First-principles data

Calculations on N on O's site next to interstitial H in alpha-quartz SiO2 (P3221) (net spin 1 μB at charge -1 and 0 μB at charge -2, in a metastable form at charge -2) with HSE06 hybrid DFT (remark: one charge is never the lowest (negative U); the pair isn't bound at some charges; the carrier changes its orbital on the way; one vibration describes it poorly; from an extrapolated curve; such barriers missed their lab check, and real ones can be far lower) yield a Marcus barrier for electron capture in charge state -1 of 0.20 eV and a nonradiative hole capture barrier in the Marcus approximation, charge state -2 before capture of 0.87 eV. Calculations on dissociation of adsorbed Rh(hfac)(CO)2 into adsorbed Rh(hfac)(CO) and adsorbed CO on Rh(211) carrying 4.5 preadsorbed Si atoms per nm² (1.78 nm² cell, hfac: hexafluoroacetylacetonate) with r²SCAN+rVV10//rev-vdW-DF2 (remark: the same calculation in rev-vdW-DF2 missed its lab check on clean surfaces' barriers; DFT didn't follow the whole path; the slab's lower magnetic state isn't used; it binds differently on the clean surface) yield a transition-state destabilization relative to the clean surface, both energies referenced to the gas (positive = less stable) of 0.59 eV. With HSE06 hybrid DFT, we obtain for Y on Hf's site next to a vacancy of O in HfZrO4 (Pc) (polar orthorhombic phase, Hf and Zr in alternate (001) planes, charge 0, spin 1/2, on the O site with 2 Hf and 1 Zr at a mean 2.11 Å, about C1 symmetry, nucleus: O with 2 Hf at 2.08 to 2.34 Å and 2 Zr at 2.17 to 2.22 Å, 2.22 Å from the atom with the most spin) an isotropic part of the ¹⁷O hyperfine tensor of -13.1 MHz, an anisotropic ¹⁷O hyperfine coupling constant b (A∥ = a + 2b) of -4.43 MHz, a net spin within the atom's Voronoi cell of 0.072 electrons, a local s-channel spin population (PAW-sphere projection) of 0.001 electrons and a p-projected spin magnetization within the atom's PAW sphere of 0.017 electrons. Calculations on a pair made of fluorine substituting for carbon and vanadium substituting for silicon in 4H-SiC (4H polytype, charge +2, spin 1, on the hexagonal site of C and the quasi-cubic site of Si, about C1 symmetry, nucleus: Si with 4 C at 1.86 to 1.89 Å, 3.09 Å from the atom with the most spin) with HSE06 hybrid DFT yield a net spin within the atom's Voronoi cell of 0.008 electrons, a local s-channel spin population (PAW-sphere projection) of 0.003 electrons, a p-projected spin magnetization within the atom's PAW sphere of 0.005 electrons and a Nd↑ − Nd↓ in the atom's PAW sphere of -0.001 electrons. With binary-encounter-Bethe (BEB) theory on Hartree-Fock orbitals with an ωB97M-V threshold, we obtain for gaseous GaEt (name: ethylgallium) (remark: this method missed its lab check) a maximum total ionisation cross section by electron impact of 9.40 Å². With rev-vdW-DF2//r²SCAN+rVV10, we obtain for the reaction O(surface) + Cl2(g) → 2 Cl(surface) + 1/2 O2(g) on initially bare Cu2O(111), after replacing 4.8 O per nm² by 2 Cl each (1.24 nm² cell) (remark: not checked against measurements; a rebuilt layer, which a real surface needn't reach) a mean reaction energy between zero coverage and this coverage of -1.45 eV. Calculations on interfacial Mn at coincident Ru(0001)/TaN(0001) (WC type, N-terminated) (solute replacing the most open Ru atom, one per 1.01 nm², 16:13 surface-cell coincidence, 13.9° rotation, strain on TaN 2.2% and 2.2%) with r2SCAN meta-GGA (remark: not checked against measurements; an idealized interface, with no sites tried inside the TaN) yield a ΔE_seg (bulk Ru substitutional reference, negative = exothermic segregation) of -0.16 eV. With DFT (PBEsol), we obtain for the band of the wag of GeH2 bonded to Ge (mixed with the wag of H bonded to Ge and Si; the higher in wavenumber of 2 such; one mode per cell) at the reacting site after the step Ge2H6(g) → Ge2H5* + H* (at the two atoms of one dimer (bare Si and bare Ge)) on adsorbate-free Si(001)-(2x1) (in-plane cell area of 2.4 nm²) (remark: the product may have lower forms) a harmonic vibrational frequency of 703 cm-1.